DFT results

crystal; system; functional; remark; result
AlEt3 adsorbed on bare In0.5Ga0.5As(110); coverage 0.69 per nm², intact; r2SCAN+rVV10; the alloy is an ordered stand-in; "net atoms-in-molecules (Bader) charge on the adsorbate 0.23 e; adsorption-induced change in vacuum level, ΔE_vac -0.34 eV"
CHOH adsorbed on Ru(0001) precovered with 1.3 hfac per nm²; 1.59 nm² cell, hfac: hexafluoroacetylacetonate; rev-vdW-DF2; -; "net QTAIM charge on the adsorbate -0.31 e; adsorption-induced work function shift Δφ -0.12 eV; highest harmonic vibrational frequency of the adsorbate 3429 cm^-1"
Mo(N(CH3)2)3 adsorbed on Mo/Si-terminated tetragonal MoSi2(110); -; rev-vdW-DF2; -; "net QTAIM charge on the adsorbate -0.42 e; ΔΦ_ads at an area of 1.61 nm² per adsorbate -0.81 eV; highest harmonic vibrational frequency of the adsorbate 3023 cm^-1"
NH2 on PF3/Ir(111) at a precoverage of 2.9 PF3/nm²; 1.03 nm² surface supercell; rev-vdW-DF2; -; "net QTAIM charge on the adsorbate -0.18 e; adsorption-induced work function shift Δφ -0.33 eV; highest harmonic vibrational frequency of the adsorbate 3429 cm^-1"
Hf(NMe2)4 adsorbed on amorphous Si3N4 with 4.3 F and 4.3 NH per nm²; coverage 0.86 per nm², intact; r2SCAN+rVV10; "one small patch, and a learned potential made the glass; the surface is metastable, as it has a lower form"; "net atoms-in-molecules (Bader) charge on the adsorbate 0.04 e; adsorption-induced change in vacuum level, ΔE_vac -0.68 eV"
atomic H adsorbed on Si-terminated NbSi2(10-12) precovered with 9.8 H per nm²; 1.53 nm² surface supercell; rev-vdW-DF2; -; "net QTAIM charge on the adsorbate -0.59 e; adsorption-induced work function shift Δφ -0.03 eV; highest harmonic vibrational frequency of the adsorbate 1493 cm^-1"
CHOH on CH2CHCH2/Rh(211) at a precoverage of 2.8 CH2CHCH2/nm²; 1.07 nm² surface supercell; rev-vdW-DF2; -; "net QTAIM charge on the adsorbate -0.15 e; adsorption-induced work function shift Δφ 0.06 eV; highest harmonic vibrational frequency of the adsorbate 3166 cm^-1"
SiHI2 adsorbed on Ni-terminated δ-Ni2Si(100) (axes b < a < c) precovered with 5.7 Cl per nm²; 1.05 nm² cell; rev-vdW-DF2; -; "net QTAIM charge on the adsorbate 0.23 e; adsorption-induced work function shift Δφ -0.63 eV; highest harmonic vibrational frequency of the adsorbate 1600 cm^-1"
SiH2Cl2 adsorption on the pristine WC(0001) slab with W termination; undissociated, 1.14 molecules/nm²; r2SCAN+rVV10; at best metastable, as a reacted form is lower in r2SCAN+rVV10; "net atoms-in-molecules (Bader) charge on the adsorbate -0.80 e; ΔWF on adsorption 0.03 eV"
atomic I adsorbed on Ni/Si-terminated NiSi(111) precovered with 13.0 O per nm²; 1.16 nm² cell; rev-vdW-DF2; "the surface itself rearranges; the layer rearranges into a lower form than its reference; may include a further rebuilding of the surface"; "net QTAIM charge on the adsorbate -0.20 e; adsorption-induced work function shift Δφ -0.28 eV; highest harmonic vibrational frequency of the adsorbate 131 cm^-1"
CH3O on CO/Mo(321) at a precoverage of 9.0 CO/nm²; 1.11 nm² surface supercell; rev-vdW-DF2; "the layer has a lower arrangement that the search missed; the search may have missed a lower arrangement of the layer"; "net QTAIM charge on the adsorbate -0.52 e; adsorption-induced work function shift Δφ -0.47 eV; highest harmonic vibrational frequency of the adsorbate 3049 cm^-1"
MeOH adsorbed on hydroxylated monoclinic ZrO2(-111), with 2.3 terminal OH, 2.3 bridging OH and 2.3 H2O per nm²; undissociated, 0.75 molecules/nm²; r2SCAN+rVV10; -; "net atoms-in-molecules (Bader) charge on the adsorbate 0.03 e; adsorption-induced change in vacuum level, ΔE_vac -0.42 eV"